Crystal & System & Theory & Remark & C 1s core-electron binding energy (CEBE) relative to vacuum after calibration to a single measured line [eV] \\
\hline
CH3-functionalized α-cristobalite SiO2(101) with 4.9 Si–CH3 sites/nm² & surface C atom (bonded to 3 H and Si; level with the surface's top heavy atom; one of 4 alike) & r2SCAN ΔSCF on r2SCAN+rVV10 geometries & its lab check passed, but had no case like this & 289.29 \\